Calculated properties

r2SCAN meta-GGA predicts that Ti3Fe2Sn3 (#189) has an interband ε2 (0.5 eV) of 60, an interband ε2 (0.75 eV) of 66, an interband ε2 (1 eV) of 47, an interband ε2 (1.25 eV) of 39, an interband ε2 (1.5 eV) of 32 and an interband ε2 (2 eV) of 20.
r2SCAN meta-GGA predicts that TiVGaC (#187) has an interband ε2 (3 eV) of 16 and an interband ε2 (5 eV) of 16.
r2SCAN meta-GGA gives V4WMo4 (I4/mmm) an interband ε2 (3 eV) of 22 and an interband ε2 (5 eV) of 16.
r2SCAN meta-GGA predicts that Y2IrSn2 (#12) has an interband ε2 (0.5 eV) of 37, an interband ε2 (0.75 eV) of 27, an interband ε2 (1 eV) of 22, an interband ε2 (1.25 eV) of 18, an interband ε2 (1.5 eV) of 17 and an interband ε2 (2 eV) of 15.